Computed values

formula; space group; experimental value; method; formation energy [eV/atom]
Ba1 O16 Sb2 V4; P-3; -; r²SCAN+rVV10; -2.32
Cd1 Lu5 O18 Sc5 Si1; Pc; -; r2SCAN; -3.53
Nb4Mo4PdHg3; C2/m; -; r2SCAN; 0.02
Sm18Si4As17; R-3m; -; r2SCAN; -1.60
N2 Sc1 Ti1; P63/mmc; -; r2SCAN; -1.97
SnO (tin monoxide); P63mc; SnO (tetragonal, P4/nmm): formation enthalpy = -286 kJ/mol; r2SCAN; -0.97
Hf5 Hg4 N4; P-6m2; -; r2SCAN; -1.17
Gd2 Ir1 Te1; Cmcm; -; r²SCAN+rVV10; -1.17
Au1 N1 Ni3; Pm-3m; -; OFR2; -0.07
Fe4 P12 U1; Im-3; -; r2SCAN; -0.55
Hf3GaGe3SiTe; I-4m2; -; r²SCAN+rVV10; -0.61
V2O5 (vanadium pentoxide); P4/n; V2O5 (orthorhombic, Pmmn): formation enthalpy = -1551 kJ/mol, or -2.296 eV/atom (298 K); r²SCAN+U; -2.30
Pb2IrO6; P42/mnm; -; r2SCAN; -0.94
Nd3CuO; Cmcm; -; r2SCAN; -1.26
wurtzite indium nitride; -; formation enthalpy = -4.8 kcal/mol, or -0.104 eV/atom (298 K); r2SCAN; -0.10
C1 Hf2 I2; P21/m; -; r²SCAN+rVV10; -0.95